Calculated properties

formula; space group; case; functional; result
CrB-type scandium monosilicide; -; spin-orbit: if heavy; DFT (r2SCAN); resistivity at 300 K of a square wire 8 nm wide in r2SCAN, with any correction for spin-orbit coupling 13.5 μΩ cm
orthorhombic Sc5Si2S3; Cmmm, #65; -; DFT (r2SCAN); "resistivity at 300 K of a square wire 8 nm wide in r2SCAN, with any correction for spin-orbit coupling 37.6 μΩ cm; Drude lifetime of the electrons at 300 K in r2SCAN, with any correction for spin-orbit coupling 12.7 fs; phonon-limited resistivity at 77 K by Ziman's formula in r2SCAN, with any correction for spin-orbit coupling 3.88 μΩ cm; plasma energy in r2SCAN 3.42 eV; rise of the phonon-limited resistivity with temperature at 300 K in r2SCAN, with any correction for spin-orbit coupling 0.381 % per K; ratio of the highest to the lowest resistivity by direction in r2SCAN, with any correction for spin-orbit coupling 2.26"